DFT results

Formula  Space group  Method  Remark  Result
Ba24Nb15O64Se  No. 160  r²SCAN  -  ΔH_f -3.08 eV/atom
calcium magnesium zirconium oxide Ca23MgZr4O32  No. 65  r²SCAN0  -  ΔH_f -3.32 eV/atom
zirconium tin oxide ZrSnO4  No. 65  GLLB-SC  -  calculated ΔE_g (smallest vertical gap minus band gap, GLLB-SC) 0.00 eV
calcium lead sulfide Ca3PbS4  No. 221  r²SCAN+rVV10  -  ΔH_f -2.02 eV/atom
AgCdCuSe4Sn  No. 82  r²SCAN+rVV10  -  ΔH_f -0.41 eV/atom
Co6Ge2Si  No. 38  r²SCAN  the magnetic order is undecided  magnetic moment per atom 0.00 Bohr magnetons per atom
InMg2N4P  No. 7  HSE06  -  calculated direct band gap 3.74 eV; calculated band gap with SOC 3.55 eV
Ba24NiSn7O40  I-4  r²SCAN  -  ΔH_f -2.51 eV/atom